Simulation summary

The initial uptake of tris(dimethylamino)silane after the inhibitor aniline (100 Pa; a full layer wherever it stays) on bare Ru(0001) versus amorphous SiO2 with 4.1 OH per nm² (precursor at 10 Pa) was studied in transition-state theory on r2SCAN+rVV10 (no better than guessing on published processes) (remark: this method missed its lab check on sticking probabilities; first steps on ideal surfaces, not a film's selectivity; one patch of a glass that a learned potential made; the slab has a lower form; this approach missed its lab check on selectivity; uptake on Ru(0001) is rough), where its log10 of the uptake rate ratio of Ru(0001) to SiO2 at 150 °C equals 1.6, its log10 of the uptake rate ratio of Ru(0001) to SiO2 at 250 °C equals 2.0 and its log10 of the uptake rate ratio of Ru(0001) to SiO2 at 350 °C equals 1.7.